Computed values

At the r2SCAN level, the (111) surface of Ca8Rh [Fm-3m] (19.1 Å film) shows a calculated energy band gap of 0.0 eV.

According to PET-OMat-S (machine-learned potential), monoclinic Mn2FePtPd8 [Cm] has an enthalpy of formation of -0.2 eV per atom.

At the r2SCAN level, MoCo8 [I4/mmm] shows a DOS near E_F (about ±0.2 eV) of 1.004 states/eV per atom, a near-E_F spin polarization of -15.31 % and a largest local spin magnetic moment μ_spin of 1.810 μ_B.

At the r2SCAN level, CrIr2Zn [P4/mmm] (remark: doubtful: it includes the strain energy of another functional's geometry) shows an enthalpy of formation of -0.2 eV per atom.

At the PBEsol level, copper-site tellurium in chalcopyrite-type CuPN2 (1 in 8) (remark: doubtful) shows a cell spin magnetic moment of 0.141 μ_B and a largest local spin magnetic moment μ_spin of 0.023 μ_B.

At the PBEsol level, the (110) surface plane of tetragonal Be2SeTe [I-42d] (11.4 Å film) shows an ionisation energy of 5.6 eV.

According to HSE12s, the (11-20) surface of CsReCl6 [R-3] (4.7 Å film) (remark: doubtful: this k-mesh is coarse for a metal) has an EA of 6.2 eV.

According to LAK, rhombohedral Nb3W3Ga2 [R32] (remark: doubtful: it includes the strain energy of another functional's geometry) has a W3Ga–Nb3Ga mixing energy (Pm-3n endmembers as reference) of 31.17 meV/atom.

According to r2SCAN, ruthenium-site molybdenum (site 4 of 5) in trigonal Ru5Co3 [P3m1] (5% Mo) has a DOS near E_F (about ±0.4 eV) of 0.944 states/eV per atom, a near-E_F spin polarization of -12.24 %, a cell spin magnetic moment of 20.71 μ_B and a largest local spin magnetic moment μ_spin of 1.946 μ_B.

At the TM level, a neutral gallium vacancy defect (site 2 of 4) in monoclinic Ga4Al4N7P [Cm] (32-atom cell, from the pure elements) (remark: doubtful: it includes the strain energy of another functional's geometry) shows a formation enthalpy of 5.5 eV.

At the HSE06 level, Sb substituting for Te (4-fold site) in BaMgTe2O7 [Ama2] (1 in 12) shows a calculated largest E_g near the Fermi energy of 1.746 eV, a calculated energy separation between the highest filled and lowest empty states of 1.746 eV, a cell spin magnetic moment of 1 μ_B and a largest local spin magnetic moment μ_spin of 0.151 μ_B.

According to LDA, monoclinic Rb2OsO2F4 [C2/m] (remark: doubtful) has a directional harmonic mean hole mass ⟨1/m_h*⟩⁻¹ of 7.944 m_0.

At the WC level, cobalt-site indium in rhombohedral Sr3CoPtO6 [R-3c] (1 in 4) shows a cell spin magnetic moment of 8 μ_B and a largest local spin magnetic moment μ_spin of 2.362 μ_B.

At the OFR2 level, aluminum-site indium (site 3 of 4) in monoclinic GaAl4P2As3 [Cm] (1 in 12) (remark: doubtful: it includes the strain energy of another functional's geometry) shows a substitutional energy of 0.6 eV.

At the r2SCAN level, the (100) surface plane of monoclinic Nb3Rh7 [C2/m] (6.9 Å film) shows a DOS near E_F (about ±0.2 eV) of 0.718 states/eV per atom.

According to BEEF-vdW, selenium-site iodine (site 2 of 3) in trigonal InGa3TeSe3 [P3m1] (1 in 12) (remark: doubtful: it includes the strain energy of another functional's geometry) has a substitutional energy of 1.0 eV.